First-principles data

AuIr2Zn3 (space group P4/mmm, tetragonal) was studied in r2SCAN+D3(BJ)-ATM+SOC, where its density of electronic states g(E) within roughly 0.4 eV on either side of the Fermi level equals 0.365 states/eV per atom.

YScAu2Ga2 (space group C2/m) was studied in OFR2, where its density of electronic states g(E) within roughly 0.4 eV on either side of the Fermi level equals 0.450 states/eV per atom.

Within DFT-HSE06, Cu3Pt (space group Pm-3m, cubic) is found to have a density of electronic states g(E) within roughly 0.4 eV on either side of the Fermi level of 0.249 states/eV per atom.

Within DFT-PBEsol, MoW2Ru3Ni6 (space group C2/m) is found to have a density of electronic states g(E) within roughly 0.4 eV on either side of the Fermi level of 0.817 states/eV per atom, a G_VRH of 135.2 GPa, an E_Hill of 350.9 GPa, a maximum zone-centre vibrational frequency of the computational cell of 259.5 cm⁻¹, an enthalpy of mixing ΔH_mix from the P4/mmm end members WRuNi2 and MoRuNi2 of -0.676 meV/atom and a Voigt-Reuss-Hill Poisson ratio ν_VRH of 0.297.

Within vdW-DF2, Ga4SrY (space group F-43m, cubic) is found to have a density of electronic states g(E) within roughly 0.4 eV on either side of the Fermi level of 0.581 states/eV per atom.

IrSi2 (space group Cmce) was studied in r2SCAN+SOC, where its density of electronic states g(E) within roughly 0.4 eV on either side of the Fermi level equals 0.217 states/eV per atom.

Hf3TiGa4Sb4 (space group I4mm) was studied in r2SCAN+SOC, where its density of electronic states g(E) within roughly 0.4 eV on either side of the Fermi level equals 0.661 states/eV per atom and its enthalpy of mixing ΔH_mix from the P4/nmm end members TiGaSb and HfGaSb equals 7.662 meV/atom.

Within r2SCAN+D4, ordered Ba0.25Sr0.25Ca0.5AuAg (space group C2/m, monoclinic) is found to have a density of electronic states g(E) within roughly 0.4 eV on either side of the Fermi level of 0.335 states/eV per atom.